Within DFT (PBE), Al4Ga2InScN8 (#107) is found to have a cell volume per atom of 9.9 Å^3/atom.

Within PET-OMAD-S (machine-learned potential), Ga5AlZnAgHf4 (#2) is found to have a cell volume per atom of 16.5 Å^3/atom.

LiNaGe2Si2N6 (#8) was studied in DFT (PBE), where its cell volume per atom equals 11.3 Å^3/atom.

Within DFT (PBEsol), SnZr3C4 (#215) is found to have a cell volume per atom of 16.1 Å^3/atom.